Computed values

Ca3ZrHf2O9 [P4/mmm]
functional: r2SCAN meta-GGA
effective mass of electrons: 0.53 m₀

B1 CaSe
functional: DFT (PBEsol)
density: 3.898 g/cm^3
average nearest-neighbour interatomic distance: 2.938 Å
a: 5.876 Å
average distance from the Ca site to its 6 nearest neighbors: 2.938 Å
experimental value: density = 3.8 g/cm³, a = 5.92 Å (cF8)